Sr2TiO9P2 in Cc, Ti_i, defect formation energy minimized over growth conditions | r2SCAN with HSE06 band edges (remark: further charges may be stable) | formation energy (EF = Eg/2): -0.38 eV
CaPtAl2 in R3m | r2SCAN meta-GGA | principal EFG component Vzz at the Pt site: 26.6 ×10²¹ V/m² | EFG asymmetry parameter η at the Pt site: 0.00
AuAlS2 in R-3m | GW (G0W0 from r2SCAN) | theoretical electronic band gap: 3.0 eV
ZnCu2CoSc4 in R-3m | r2SCAN with spin–orbit coupling | magnetic anisotropy constant K: 0.0041 MJ/m³ | anisotropy energy E_ani: 0.0035 meV per magnetic atom
AgScSe2O8 in C2/m | r2SCAN meta-GGA | single-axis rms displacement u_rms (Ag, 0 K): 0.055 Å | single-axis rms displacement u_rms (Sc, 0 K): 0.045 Å | single-axis rms displacement u_rms (Se, 0 K): 0.039 Å | single-axis rms displacement u_rms (O, 0 K): 0.067 Å
Pd2AuSb in P4/mmm, 197Au Mössbauer spectrum | r2SCAN meta-GGA | quadrupole splitting ΔEQ of Au: 0.65 mm/s | principal EFG component Vzz at the Au site: 6.15 ×10²¹ V/m² | EFG asymmetry parameter η at the Au site: 0.00
InNi4Yb7Ge12 in P4/m | r2SCAN meta-GGA | real permittivity ε′ at 633 nm: 3.8
CsBr2F in P4/mmm | r2SCAN+rVV10 shifted to the HSE06 gap | Abbe value: 14
Sc3SiN in Cmcm | r2SCAN meta-GGA | ρ × λ (worst axis): 60.7 ×10⁻¹⁶ Ω m²
tellurium dioxide (TeO2) in Ima2 | r2SCAN meta-GGA | hole effective mass including the polaron correction: 7.0 m₀
Na2TlHgCl6 in R3 | r2SCAN+rVV10 | principal EFG component Vzz at the Hg site: 1.77 ×10²¹ V/m² | EFG asymmetry parameter η at the Hg site: 0.02 | Hg quadrupolar coupling constant CQ (absolute value): 16.6 MHz | highest ν_NQR(Hg): 8.28 MHz
film of orthorhombic As2O5(100) on tetragonal CuInTe2(001) | r2SCAN+rVV10 | shortest distance across the interface: 2.13 Å
VTa2B6 in P6/mmm | r2SCAN meta-GGA | energy of the lowest plasmon mode: 23.34 eV
IrSrSbO6 in P-31c | r2SCAN meta-GGA | principal EFG component Vzz at the Ir site: -30.9 ×10²¹ V/m² | EFG asymmetry parameter η at the Ir site: 0.00
InAlN (In content 31.25%)/InGaN (In content 6.25%) heterostructure, strained to GaN (10−10) | HSE06 with spin–orbit coupling (remark: this method failed a lab check: barrier for holes) | valence band offset (first layer relative to the second layer): -0.266 eV
AuCu2SiSe4 in I-42m, Au-197 Mossbauer data | r2SCAN meta-GGA | quadrupole splitting ΔEQ of Au: 1.07 mm/s | principal EFG component Vzz at the Au site: 10.1 ×10²¹ V/m² | EFG asymmetry parameter η at the Au site: 0.00
vertical SnSe2/BiTeI heterostructure of monolayers | r2SCAN+rVV10 with HSE06 band edges (remark: this method failed a lab check: barrier for holes) | valence band offset (bottom layer relative to the top layer): 0.183 eV
GdKTe2 in R-3m | r2SCAN with spin–orbit coupling | magnetic anisotropy constant K: 0.25 MJ/m³ | anisotropy energy E_ani: 0.22 meV per magnetic atom
cubic InSb(100) with a tetragonal AgInTe2(001) overlayer, lattice match 2 | HSE06 hybrid DFT (remark: not checked against measurements) | valence band offset (film relative to the substrate): -0.15 eV
ordered Cs0.5K0.5Cl3 in P2/m | r2SCAN+rVV10 shifted to the HSE06 gap | Abbe value: 15
Zn5Au4 in I4/mmm | r2SCAN meta-GGA | principal EFG component Vzz at the Au site: -1.24 ×10²¹ V/m² | EFG asymmetry parameter η at the Au site: 0.93 | Au quadrupolar coupling constant CQ (absolute value): 16.4 MHz | highest ν_NQR(Au): 9.31 MHz
ordered Ta0.2Nb0.8Ir in P4/mmm | r2SCAN meta-GGA | principal EFG component Vzz at the Ta site: 0.57 ×10²¹ V/m² | Ta quadrupolar coupling constant CQ (absolute value): 43.7 MHz | highest ν_NQR(Ta): 9.37 MHz
IrRhCrMo in Pmmm | r2SCAN with spin–orbit coupling | Mo orbital magnetic moment (spin quantization axis along b): -0.006 μB | Ir orbital magnetic moment (spin quantization axis along b): 0.028 μB | m_orb(Mo) for M ∥ c: -0.016 μB | m_orb(Cr) for M ∥ c: 0.002 μB
AuSiTe in Pnma, Au-197 Mossbauer data | r2SCAN+rVV10 | quadrupole splitting ΔEQ of Au: 3.86 mm/s | principal EFG component Vzz at the Au site: 31.8 ×10²¹ V/m² | EFG asymmetry parameter η at the Au site: 0.96
In5S5Br in Pmn21 | r2SCAN with spin–orbit coupling | undoped thermopower S at 600 K with relaxation time inversely proportional to the DOS: -41 uV/K | undoped thermopower S at 900 K with relaxation time inversely proportional to the DOS: 5 uV/K
MgRhAuZn in Pmmm | r2SCAN meta-GGA | principal EFG component Vzz at the Au site: 30.4 ×10²¹ V/m² | EFG asymmetry parameter η at the Au site: 0.10 | Au quadrupolar coupling constant CQ (absolute value): 402 MHz | highest ν_NQR(Au): 201 MHz
GaCoY in P-62m | r2SCAN meta-GGA | paramagnetic Curie–Weiss temperature: 52 K
PtF4 in Fdd2, S on F's site, site 16b at 0.12 0.09 0.26 | r2SCAN with HSE06 band edges | number of unpaired spins in charge state -1: 2
BaSb2O6 in P-31m, W on Sb's site, in the growth that favours it most | r2SCAN with HSE06 band edges | formation energy (EF = Eg/2): -0.04 eV
ZnCa2SrBa in P4/mmm | r2SCAN meta-GGA | principal EFG component Vzz at the Ba site: -1.31 ×10²¹ V/m² | EFG asymmetry parameter η at the Ba site: 0.00 | Ba quadrupolar coupling constant CQ (absolute value): 7.50 MHz | highest ν_NQR(Ba): 3.75 MHz
MnRaF4 in Cmc2_1 | r2SCAN with spin–orbit coupling | m_orb(Mn) for M ∥ c: 0.002 μB | orbital moment per Mn atom for M ∥ [−0.55 1 0]: 0.002 μB
ordered Mg0.2Cd0.8Se in R3m | r2SCAN with spin–orbit coupling | intrinsic Seebeck coefficient at 600 K: -816 uV/K